Calculated properties

formula	space group	system	method	computed band gap [eV]	experiment
AsI3	R-3	at 1.5 GPa	PBE0	3.19	AsI3 (R-3) at ambient pressure: band gap = 2.54 eV (single crystal, linear extrapolation to 0 K)
cotunnite (lead chloride)	Pnma	+1.6% strain along [100], no Poisson relaxation	PBE	3.87	unstrained PbCl2 (orthorhombic, Pnma): band gap = 4.86 eV (5 K, from n=1 and n=2 excitons, assumed hydrogenic, exciton series)
ordered ZnS$_{0.5}$Se$_{0.5}$	P3m1	-	HSE06@PBE	2.39	-
Ge	Ia-3	at 4 GPa	r2SCAN	0.00	-